Calculated properties

crystal & space group & functional & remark & energy of mixing from LiGaS2 and LiGaSe2 in the R3m structure [meV/atom] \\
\hline
monoclinic Ga₂Li₂SeS₃ & Cm & r²SCAN & doubtful: it includes the strain energy of another functional's geometry & 28.54 \\